Simulation summary

When Sb_Sn in rutile SnO2 (q = +1, defect density 1×10²⁰ cm⁻³, without phonon-carrier scattering) is calculated with PBEsol (partly with r2SCAN force constants) + T-matrix and Boltzmann transport (remark: the same calculation in r2SCAN missed its lab check on dopants that give free carriers; the defect's scattering is probably a little low), the mean phonon-defect scattering rate from the force-constant change alone (1.5 THz) is 0.076 ns⁻¹, the mean phonon-defect scattering rate from the force-constant change alone (2 THz) is 0.32 ns⁻¹, the mean phonon-defect scattering rate from the force-constant change alone (3 THz) is 5.1 ns⁻¹, the mean phonon-defect scattering rate from the force-constant change alone (4 THz) is 7.4 ns⁻¹, the mean phonon-defect scattering rate from the force-constant change alone (6 THz) is 17 ns⁻¹ and the mean phonon-defect scattering rate from the force-constant change alone (8 THz) is 31 ns⁻¹.
We ran r2SCAN + T-matrix and Boltzmann transport on Sn_Zn in B4 ZnO (q = +2, defect density 1×10²⁰ cm⁻³, without phonon-carrier scattering) (remark: this method missed its lab check on dopants that give free carriers; the defect's scattering is probably a little low; the change in the bonds probably reaches beyond the atoms calculated; the longest shear waves are probably too slow) and found that its mean phonon-defect scattering rate from the force-constant change alone (0.5 THz) is 0.052 ns⁻¹ and its mean phonon-defect scattering rate from the force-constant change alone (1 THz) is 0.63 ns⁻¹.
When interstitial Li in C in Fd-3m (charge -1, no free-carrier scattering, 1e20 defects/cm³) is calculated with r2SCAN + T-matrix and Boltzmann transport (remark: this method missed its lab check on dopants that give free carriers), the mean phonon-defect scattering rate from the force-constant change alone (4 THz) is 0.22 ns⁻¹, the mean phonon-defect scattering rate from the force-constant change alone (6 THz) is 1.2 ns⁻¹, the mean phonon-defect scattering rate from the force-constant change alone (8 THz) is 4.5 ns⁻¹, the mean phonon-defect scattering rate from the force-constant change alone (12 THz) is 33 ns⁻¹, the mean phonon-defect scattering rate from the force-constant change alone (16 THz) is 110 ns⁻¹ and the mean phonon-defect scattering rate from the force-constant change alone (24 THz) is 120 ns⁻¹.
When C_Al in wurtzite AlN (neutral charge state, spin S = 1/2, off-site relaxation of carbon, concentration 1x10^20 cm^-3) is calculated with HSE06 (partly with r2SCAN force constants) + T-matrix and Boltzmann transport (remark: the same calculation in r2SCAN missed its lab check; leaves out scattering by the defect's spin or reorientation), the mean phonon-defect scattering rate from the force-constant change alone (2 THz) is 0.29 ns⁻¹, the mean phonon-defect scattering rate from the force-constant change alone (3 THz) is 1.6 ns⁻¹, the mean phonon-defect scattering rate from the force-constant change alone (4 THz) is 7.3 ns⁻¹, the mean phonon-defect scattering rate from the force-constant change alone (6 THz) is 64 ns⁻¹, the mean phonon-defect scattering rate from the force-constant change alone (8 THz) is 98 ns⁻¹ and the mean phonon-defect scattering rate from the force-constant change alone (12 THz) is 97 ns⁻¹.
We ran PBEsol (partly with r2SCAN force constants) + T-matrix and Boltzmann transport on Hf_Si in zincblende GeSi (ordered approximant, 1×10²⁶ neutral defects/m³) (remark: the same calculation in r2SCAN missed its lab check; from a small supercell, whose images affect the defect strongly; the real, disordered material conducts heat much less well) and found that its mean phonon-defect scattering rate from the force-constant change alone (0.5 THz) is 0.12 ns⁻¹, its mean phonon-defect scattering rate from the force-constant change alone (1 THz) is 2.6 ns⁻¹, its mean phonon-defect scattering rate from the force-constant change alone (1.5 THz) is 28 ns⁻¹, its mean phonon-defect scattering rate from the force-constant change alone (2 THz) is 280 ns⁻¹, its mean phonon-defect scattering rate from the force-constant change alone (3 THz) is 100 ns⁻¹ and its mean phonon-defect scattering rate from the force-constant change alone (4 THz) is 76 ns⁻¹.
We ran r2SCAN + T-matrix and Boltzmann transport on Mg_Si in beta-Si3N4 (q = -2, defect density 1×10²⁰ cm⁻³, without phonon-carrier scattering) (remark: this method missed its lab check on dopants that give free carriers; the defect's scattering is probably a little low; this method makes the pure crystal's conductivity far too high) and found that its mean phonon-defect scattering rate from the force-constant change alone (2 THz) is 0.68 ns⁻¹, its mean phonon-defect scattering rate from the force-constant change alone (3 THz) is 9.4 ns⁻¹, its mean phonon-defect scattering rate from the force-constant change alone (4 THz) is 16 ns⁻¹, its mean phonon-defect scattering rate from the force-constant change alone (6 THz) is 160 ns⁻¹, its mean phonon-defect scattering rate from the force-constant change alone (8 THz) is 170 ns⁻¹ and its mean phonon-defect scattering rate from the force-constant change alone (12 THz) is 120 ns⁻¹.
When H on Ge's site in diamond-cubic Ge in Fd-3m (charge -3, H relaxed off the site, like an interstitial beside a vacancy, no free-carrier scattering, 1e20 defects/cm³) is calculated with PBEsol (partly with r2SCAN force constants) + T-matrix and Boltzmann transport (remark: the same calculation in r2SCAN missed its lab check on dopants that give free carriers; rough, as its electronic state depends on the k-points; the host's gap nearly or wholly closes in this functional; rough, as an atom is too loosely held to be harmonic; sensitive to a small gap between the defect's levels), the mean phonon-defect scattering rate from the force-constant change alone (0.5 THz) is 230 ns⁻¹, the mean phonon-defect scattering rate from the force-constant change alone (1 THz) is 16 ns⁻¹, the mean phonon-defect scattering rate from the force-constant change alone (1.5 THz) is 160 ns⁻¹, the mean phonon-defect scattering rate from the force-constant change alone (2 THz) is 98 ns⁻¹, the mean phonon-defect scattering rate from the force-constant change alone (3 THz) is 81 ns⁻¹ and the mean phonon-defect scattering rate from the force-constant change alone (4 THz) is 140 ns⁻¹.
We ran HSE06 (partly with r2SCAN force constants) + T-matrix and Boltzmann transport on F_O in cubic In2O3 (q = +1, defect density 1×10²⁰ cm⁻³, without phonon-carrier scattering) (remark: the same calculation in r2SCAN missed its lab check on dopants that give free carriers; the defect's scattering is probably a little low; the change in the bonds probably reaches beyond the atoms calculated) and found that its mean phonon-defect scattering rate from the force-constant change alone (0.5 THz) is 0.0039 ns⁻¹, its mean phonon-defect scattering rate from the force-constant change alone (1 THz) is 0.072 ns⁻¹, its mean phonon-defect scattering rate from the force-constant change alone (1.5 THz) is 0.44 ns⁻¹, its mean phonon-defect scattering rate from the force-constant change alone (2 THz) is 1.7 ns⁻¹, its mean phonon-defect scattering rate from the force-constant change alone (3 THz) is 13 ns⁻¹ and its mean phonon-defect scattering rate from the force-constant change alone (4 THz) is 19 ns⁻¹.
When Zn_i in diamond cubic Si in Fd-3m, No. 227 (electrically neutral, 1x10^20 defects/cc) is calculated with r2SCAN + T-matrix and Boltzmann transport (remark: this method missed its lab check), the mean phonon-defect scattering rate from the force-constant change alone (1 THz) is 0.032 ns⁻¹, the mean phonon-defect scattering rate from the force-constant change alone (1.5 THz) is 0.17 ns⁻¹, the mean phonon-defect scattering rate from the force-constant change alone (2 THz) is 0.58 ns⁻¹, the mean phonon-defect scattering rate from the force-constant change alone (3 THz) is 6.7 ns⁻¹, the mean phonon-defect scattering rate from the force-constant change alone (4 THz) is 45 ns⁻¹ and the mean phonon-defect scattering rate from the force-constant change alone (6 THz) is 23 ns⁻¹.
We ran PBEsol (partly with r2SCAN force constants) + T-matrix and Boltzmann transport on Nb_Ga in zincblende GaAs in F-43m, No. 216 (neutral defect with 2 unpaired electrons, concentration 1 × 10²⁰ cm⁻³) (remark: the same calculation in r2SCAN missed its lab check; leaves out scattering by the defect's spin or reorientation; from a small supercell, whose images affect the defect strongly) and found that its mean phonon-defect scattering rate from the force-constant change alone (0.5 THz) is 0.045 ns⁻¹, its mean phonon-defect scattering rate from the force-constant change alone (1 THz) is 1.0 ns⁻¹, its mean phonon-defect scattering rate from the force-constant change alone (1.5 THz) is 11 ns⁻¹, its mean phonon-defect scattering rate from the force-constant change alone (2 THz) is 57 ns⁻¹, its mean phonon-defect scattering rate from the force-constant change alone (3 THz) is 37 ns⁻¹ and its mean phonon-defect scattering rate from the force-constant change alone (4 THz) is 3.7 ns⁻¹.
We ran r2SCAN + T-matrix and Boltzmann transport on Y_C in 4H-SiC in P6_3mc, No. 186 (4H crystal with 1E20 cm-3 defects of charge +2 and spin 2S = 1, Y sitting off the k-type C lattice site, carrier-phonon scattering omitted) (remark: this method missed its lab check on dopants that give free carriers; the defect's scattering is probably a little low; leaves out scattering by the defect's spin or reorientation) and found that its mean phonon-defect scattering rate from the force-constant change alone (2 THz) is 0.58 ns⁻¹, its mean phonon-defect scattering rate from the force-constant change alone (3 THz) is 3.6 ns⁻¹, its mean phonon-defect scattering rate from the force-constant change alone (4 THz) is 18 ns⁻¹, its mean phonon-defect scattering rate from the force-constant change alone (6 THz) is 200 ns⁻¹, its mean phonon-defect scattering rate from the force-constant change alone (8 THz) is 220 ns⁻¹ and its mean phonon-defect scattering rate from the force-constant change alone (12 THz) is 240 ns⁻¹.
When Fe_Ga in wurtzite GaN in P6_3mc, No. 186 (q = +1, S = 4/2, without phonon–carrier scattering, n_def = 1×10²⁰ cm⁻³) is calculated with r2SCAN + T-matrix and Boltzmann transport (remark: this method missed its lab check on dopants that give free carriers; the defect's scattering is probably a little low; leaves out scattering by the defect's spin or reorientation; sensitive to a small gap between the defect's levels), the mean phonon-defect scattering rate from the force-constant change alone (1 THz) is 0.17 ns⁻¹, the mean phonon-defect scattering rate from the force-constant change alone (1.5 THz) is 0.87 ns⁻¹, the mean phonon-defect scattering rate from the force-constant change alone (2 THz) is 2.8 ns⁻¹, the mean phonon-defect scattering rate from the force-constant change alone (3 THz) is 13 ns⁻¹, the mean phonon-defect scattering rate from the force-constant change alone (4 THz) is 24 ns⁻¹ and the mean phonon-defect scattering rate from the force-constant change alone (6 THz) is 33 ns⁻¹.
When H_P in zincblende GaP (charge state +2, off-center H, free-carrier scattering neglected, defect concentration 1×10²⁰ cm⁻³) is calculated with r2SCAN + T-matrix and Boltzmann transport (remark: this method missed its lab check on dopants that give free carriers; the defect's scattering is probably a little low; rough, as an atom is too loosely held to be harmonic), the mean phonon-defect scattering rate from the force-constant change alone (0.5 THz) is 0.18 ns⁻¹, the mean phonon-defect scattering rate from the force-constant change alone (1 THz) is 4.8 ns⁻¹, the mean phonon-defect scattering rate from the force-constant change alone (1.5 THz) is 130 ns⁻¹, the mean phonon-defect scattering rate from the force-constant change alone (2 THz) is 110 ns⁻¹ and the mean phonon-defect scattering rate from the force-constant change alone (3 THz) is 90 ns⁻¹.
We ran r2SCAN + T-matrix and Boltzmann transport on Cr on Ga's site in β-Ga2O3 in C2/m (octahedral Ga site, neutral, 3 unpaired electrons, 1e20 defects/cm³) (remark: this method missed its lab check; leaves out scattering by the defect's spin or reorientation; the longest shear waves are probably too slow) and found that its mean phonon-defect scattering rate from the force-constant change alone (1 THz) is 0.026 ns⁻¹.
When Cr_Mg in rocksalt MgO (q = +1, S = 3/2, without phonon–carrier scattering, n_def = 1×10²⁰ cm⁻³) is calculated with PBEsol (partly with r2SCAN force constants) + T-matrix and Boltzmann transport (remark: the same calculation in r2SCAN missed its lab check on dopants that give free carriers; the defect's scattering is probably a little low; leaves out scattering by the defect's spin or reorientation), the mean phonon-defect scattering rate from the force-constant change alone (2 THz) is 0.010 ns⁻¹, the mean phonon-defect scattering rate from the force-constant change alone (3 THz) is 0.056 ns⁻¹, the mean phonon-defect scattering rate from the force-constant change alone (4 THz) is 0.23 ns⁻¹, the mean phonon-defect scattering rate from the force-constant change alone (6 THz) is 3.7 ns⁻¹, the mean phonon-defect scattering rate from the force-constant change alone (8 THz) is 31 ns⁻¹ and the mean phonon-defect scattering rate from the force-constant change alone (12 THz) is 81 ns⁻¹.
When O_i in zincblende InP in F-43m, No. 216 (electrically neutral, 1x10^20 defects/cc) is calculated with HSE06 (partly with r2SCAN force constants) + T-matrix and Boltzmann transport (remark: the same calculation in r2SCAN missed its lab check; rough, as an atom is too loosely held to be harmonic), the mean phonon-defect scattering rate from the force-constant change alone (0.5 THz) is 0.036 ns⁻¹, the mean phonon-defect scattering rate from the force-constant change alone (1 THz) is 11 ns⁻¹, the mean phonon-defect scattering rate from the force-constant change alone (1.5 THz) is 23 ns⁻¹, the mean phonon-defect scattering rate from the force-constant change alone (2 THz) is 46 ns⁻¹ and the mean phonon-defect scattering rate from the force-constant change alone (3 THz) is 35 ns⁻¹.
We ran PBEsol (partly with r2SCAN force constants) + T-matrix and Boltzmann transport on Be_Al in zincblende AlAs (q = -1, defect density 1×10²⁰ cm⁻³, without phonon-carrier scattering) (remark: the same calculation in r2SCAN missed its lab check on dopants that give free carriers; the defect's scattering is probably a little low) and found that its mean phonon-defect scattering rate from the force-constant change alone (0.5 THz) is 0.00078 ns⁻¹, its mean phonon-defect scattering rate from the force-constant change alone (1 THz) is 0.021 ns⁻¹, its mean phonon-defect scattering rate from the force-constant change alone (1.5 THz) is 0.19 ns⁻¹, its mean phonon-defect scattering rate from the force-constant change alone (2 THz) is 1.3 ns⁻¹, its mean phonon-defect scattering rate from the force-constant change alone (3 THz) is 16 ns⁻¹ and its mean phonon-defect scattering rate from the force-constant change alone (4 THz) is 6.0 ns⁻¹.
We ran PBEsol (partly with r2SCAN force constants) + T-matrix and Boltzmann transport on H_i in baddeleyite-type HfO2 (q = +1, defect density 1×10²⁰ cm⁻³, without phonon-carrier scattering) (remark: the same calculation in r2SCAN missed its lab check on dopants that give free carriers; the defect's scattering is probably a little low; the host's anharmonic force constants fit less well than usual) and found that its mean phonon-defect scattering rate from the force-constant change alone (1.5 THz) is 0.44 ns⁻¹, its mean phonon-defect scattering rate from the force-constant change alone (2 THz) is 1.6 ns⁻¹, its mean phonon-defect scattering rate from the force-constant change alone (3 THz) is 9.5 ns⁻¹, its mean phonon-defect scattering rate from the force-constant change alone (4 THz) is 23 ns⁻¹, its mean phonon-defect scattering rate from the force-constant change alone (6 THz) is 41 ns⁻¹ and its mean phonon-defect scattering rate from the force-constant change alone (8 THz) is 55 ns⁻¹.
We ran HSE06 (partly with r2SCAN force constants) + T-matrix and Boltzmann transport on interstitial O in BN in F-43m (charge -2, no free-carrier scattering, 1e20 defects/cm³) (remark: the same calculation in r2SCAN missed its lab check on dopants that give free carriers; the defect's scattering is probably a little low) and found that its mean phonon-defect scattering rate from the force-constant change alone (3 THz) is 0.85 ns⁻¹, its mean phonon-defect scattering rate from the force-constant change alone (4 THz) is 2.8 ns⁻¹, its mean phonon-defect scattering rate from the force-constant change alone (6 THz) is 16 ns⁻¹, its mean phonon-defect scattering rate from the force-constant change alone (8 THz) is 56 ns⁻¹, its mean phonon-defect scattering rate from the force-constant change alone (12 THz) is 300 ns⁻¹ and its mean phonon-defect scattering rate from the force-constant change alone (16 THz) is 250 ns⁻¹.
When Ni_i in cubic BP (electrically neutral, 1x10^20 defects/cc) is calculated with HSE06 (partly with r2SCAN force constants) + T-matrix and Boltzmann transport (remark: the same calculation in r2SCAN missed its lab check), the mean phonon-defect scattering rate from the force-constant change alone (1.5 THz) is 0.094 ns⁻¹, the mean phonon-defect scattering rate from the force-constant change alone (2 THz) is 0.31 ns⁻¹, the mean phonon-defect scattering rate from the force-constant change alone (3 THz) is 1.9 ns⁻¹, the mean phonon-defect scattering rate from the force-constant change alone (4 THz) is 7.9 ns⁻¹, the mean phonon-defect scattering rate from the force-constant change alone (6 THz) is 88 ns⁻¹ and the mean phonon-defect scattering rate from the force-constant change alone (8 THz) is 64 ns⁻¹.
We ran PBEsol (partly with r2SCAN force constants) + T-matrix and Boltzmann transport on Mg on Al's site in alpha-Al2O3 in R-3c (charge -1, no free-carrier scattering, 1e20 defects/cm³) (remark: the same calculation in r2SCAN missed its lab check on dopants that give free carriers; the defect's scattering is probably a little low) and found that its mean phonon-defect scattering rate from the force-constant change alone (2 THz) is 0.048 ns⁻¹, its mean phonon-defect scattering rate from the force-constant change alone (3 THz) is 0.25 ns⁻¹, its mean phonon-defect scattering rate from the force-constant change alone (4 THz) is 0.91 ns⁻¹, its mean phonon-defect scattering rate from the force-constant change alone (6 THz) is 8.4 ns⁻¹, its mean phonon-defect scattering rate from the force-constant change alone (8 THz) is 31 ns⁻¹ and its mean phonon-defect scattering rate from the force-constant change alone (12 THz) is 68 ns⁻¹.
We ran r2SCAN + T-matrix and Boltzmann transport on interstitial O in zinc-blende AlP in F-43m (charge -2, no free-carrier scattering, 1e20 defects/cm³) (remark: this method missed its lab check on dopants that give free carriers; the defect's scattering is probably a little low) and found that its mean phonon-defect scattering rate from the force-constant change alone (1 THz) is 0.20 ns⁻¹, its mean phonon-defect scattering rate from the force-constant change alone (1.5 THz) is 1.1 ns⁻¹, its mean phonon-defect scattering rate from the force-constant change alone (2 THz) is 3.9 ns⁻¹, its mean phonon-defect scattering rate from the force-constant change alone (3 THz) is 27 ns⁻¹, its mean phonon-defect scattering rate from the force-constant change alone (4 THz) is 120 ns⁻¹ and its mean phonon-defect scattering rate from the force-constant change alone (6 THz) is 110 ns⁻¹.
When C on As's site in zinc-blende InAs in F-43m (charge -1, no free-carrier scattering, 1e20 defects/cm³) is calculated with PBEsol (partly with r2SCAN force constants) + T-matrix and Boltzmann transport (remark: the same calculation in r2SCAN missed its lab check on dopants that give free carriers; the defect's scattering is probably a little low; the host's gap nearly or wholly closes in this functional), the mean phonon-defect scattering rate from the force-constant change alone (0.5 THz) is 0.029 ns⁻¹, the mean phonon-defect scattering rate from the force-constant change alone (1 THz) is 1.7 ns⁻¹, the mean phonon-defect scattering rate from the force-constant change alone (1.5 THz) is 42 ns⁻¹ and the mean phonon-defect scattering rate from the force-constant change alone (2 THz) is 67 ns⁻¹.